Simulation summary

r2SCAN run on BaPr2CoS5 in I4/mcm, #140, absolute temperature 600 K finished: κph = 0.85 W m⁻¹ K⁻¹, lattice thermal conductivity κ_pure of isotopically pure material = 0.85 W m⁻¹ K⁻¹, κph with boundary scattering for 100 nm grains = 0.76 W m⁻¹ K⁻¹, phonon thermal diffusivity Dph = 0.50 mm²/s, volumetric heat capacity at constant volume = 1.72 MJ/(m³ K), Cv-weighted anharmonic phonon linewidth as % of frequency = 7.3
r2SCAN run on 2H-AlN finished: average linear TEC at T = 100 K = 0.2 10⁻⁶/K, average linear TEC at T = 200 K = 1.6 10⁻⁶/K, average linear TEC at T = 300 K = 3.1 10⁻⁶/K, average linear TEC at T = 400 K = 4.1 10⁻⁶/K, average linear TEC at T = 500 K = 4.7 10⁻⁶/K, average linear TEC at T = 700 K = 5.3 10⁻⁶/K; vs expt.: linear thermal expansion coefficient 4.4 10⁻⁶/K (ceramic, >99.8% purity)
r²SCAN+U run on Ba2La2NiTe2O12 in R-3, #148, absolute temperature 600 K finished: force from third-order IFCs as % of that from second-order IFCs at classical thermal displacements = 21, Γ_4ph as a percentage of Γ_total for heat-carrying phonons = 12, 100 × κC/(κP + κC) = 27
r²SCAN+U run on NiV2O6·4H2O in C2/c, #15 (remark: has imaginary modes) finished: wavenumber of the most imaginary phonon mode = -38 cm^-1, maximum phonon frequency = 3657 cm^-1, maximum longitudinal phonon frequency at the Gamma point = 3657 cm^-1
HSE06 + spin-orbit coupling run on CsClO3 in R3m, electrons finished: thermoelectric power at 300 K and a carrier density of 1e+18 cm⁻³ = -584 μV/K, thermoelectric power at 300 K and a carrier density of 1e+19 cm⁻³ = -388 μV/K, thermoelectric power at 300 K and a carrier density of 1e+20 cm⁻³ = -206 μV/K, thermoelectric power at 300 K and a carrier density of 1e+21 cm⁻³ = -70 μV/K
r2SCAN run on Ti4P3 in I-43d, #220 finished: average on-site force constant of Ti = 147 N/m, average on-site force constant of P = 189 N/m
r2SCAN run on ZnTeO4 in P2/c, #13 (remark: without LO-TO splitting) finished: ω_max(Γ) = 787 cm^-1
r²SCAN+U run on MnOF in C2/m, #12 finished: square root of the per-axis mean-square displacement (MSD) of Mn at 298 K = 0.070 Å, square root of the per-axis mean-square displacement (MSD) of O at 298 K = 0.086 Å, square root of the per-axis mean-square displacement (MSD) of F at 298 K = 0.096 Å
r2SCAN run on LiNbWO6 in P-421m finished: NLO coefficient d_powder = 1.68 pm/V, maximum SHG coefficient d for parallel pump and harmonic polarizations = 2.30 pm/V, Miller δ = 0.027 pm/V
r²SCAN+rVV10 run on Ag2CdSiTeSe3 in Cm, #8 finished: average on-site force constant of Ag = 53 N/m, average on-site force constant of Cd = 74 N/m, average on-site force constant of Si = 211 N/m, average on-site force constant of Te = 122 N/m, average on-site force constant of Se = 130 N/m
r2SCAN run on In4GeS3 in I4/mmm finished: 298 K rms displacement ⟨u_c²⟩^(1/2) of indium atoms = 0.106 Å, root mean square atomic displacement (In, ⊥ c, 298 K) = 0.108 Å, 298 K rms displacement ⟨u_c²⟩^(1/2) of germanium atoms = 0.101 Å, root mean square atomic displacement (Ge, ⊥ c, 298 K) = 0.100 Å, 298 K rms displacement ⟨u_c²⟩^(1/2) of sulfur atoms = 0.109 Å, root mean square atomic displacement (S, ⊥ c, 298 K) = 0.101 Å
r²SCAN+rVV10 run on ε-GaSe, absolute temperature 300 K finished: ω at 50% κph accumulation = 51 cm^-1, ω at 90% κph accumulation = 103 cm^-1
r2SCAN run on TbNiAl in P-62m, #189 finished: resistivity at 300 K with current parallel to a = 75 micro-ohm cm, resistivity ρc at T = 300 K = 26 micro-ohm cm
r2SCAN run on hexagonal La2O2S finished: square root of the per-axis mean-square displacement (MSD) of La at 0 K = 0.032 Å, square root of the per-axis mean-square displacement (MSD) of O at 0 K = 0.059 Å, square root of the per-axis mean-square displacement (MSD) of S at 0 K = 0.051 Å
r²SCAN and r²SCAN+rVV10 run on TeO2 in P-1, #2 finished: static dielectric constant ε0 = 21.8; vs expt.: TeO2 (P41212): static permittivity 23.4 (single crystal, 298 K)
r2SCAN run on RbIn5S8 in C2/m, #12 finished: ε∞ = 6.18, ionic dielectric constant = 16.5, optical index n = 2.49, refractive index anisotropy (Δn) = 0.100, electronic zero-frequency reflectivity R(0) = 0.182, αe = 51.1 Å³ per formula unit